Calculated properties

r²SCAN+rVV10 run on free-standing (001) slab of tetragonal (P42/nmc) HfO2 with 6 cation layers, orientation given for a 3.6 × 3.6 × 5.2 Å bulk cell, excess oxygen bound as peroxide, 2 O per 25 Å² cell on each surface (remark: not checked against measurements; it may have no barrier to the lower form; only metastable) finished: average nearest-neighbour bond length in cation plane 1 starting from the higher-vacuum-level face = 2.092 angstrom, average nearest-neighbour bond length in cation plane 2 starting from the higher-vacuum-level face = 2.107 angstrom, average nearest-neighbour bond length in cation plane 3 starting from the higher-vacuum-level face = 2.131 angstrom, average nearest-neighbour bond length in cation plane 4 starting from the higher-vacuum-level face = 2.138 angstrom, average nearest-neighbour bond length in cation plane 5 starting from the higher-vacuum-level face = 2.138 angstrom, average nearest-neighbour bond length in cation plane 6 starting from the higher-vacuum-level face = 2.181 angstrom